Computed values

YNi3Al2 [Cmmm] / PBEsol / density of states within about 0.2 eV of the Fermi energy 0.753 states/eV per atom
Ca2Ir3Sn [R-3m] / vdW-DF-cx / density of states within about 0.2 eV of the Fermi energy 0.834 states/eV per atom
SrPdCuZn [R3m, rhombohedral] / vdW-DF-cx / density of states within about 0.2 eV of the Fermi energy 0.408 states/eV per atom / average v$_F$ 6.587 10⁵ m/s
SnGe [C2/m], -3.6% biaxial strain in the (010) plane, other dimensions held / r2SCAN / density of states within about 0.2 eV of the Fermi energy 0.357 states/eV per atom
Rh$_2$Co$_3$ [Fmmm, orthorhombic] / PBEsol / density of states within about 0.2 eV of the Fermi energy 1.635 states/eV per atom / electron spin polarization in an energy window around E$_F$ -49.38 % / maximum spin magnetic moment on a single atom 1.793 μB
Pd$_2$In$_3$Bi [Fmm2, orthorhombic] / PBEsol / density of states within about 0.2 eV of the Fermi energy 0.377 states/eV per atom / Hill shear modulus 35.12 GPa / E$_{Hill}$ 93.53 GPa / polycrystalline Poisson's ratio ν (Hill average) 0.332 / polycrystalline longitudinal sound velocity 3.695 km s⁻¹ / polycrystalline transverse sound velocity 1.855 km s⁻¹
Mo3Fe [Pm-3n], on the lattice of V3Fe / r2SCAN (remark: doubtful) / density of states within about 0.2 eV of the Fermi energy 0.609 states/eV per atom
Zr3NbAl2C2 [P3m1], +1% biaxial strain in the (0001) plane / HSE06 / density of states within about 0.2 eV of the Fermi energy 0.236 states/eV per atom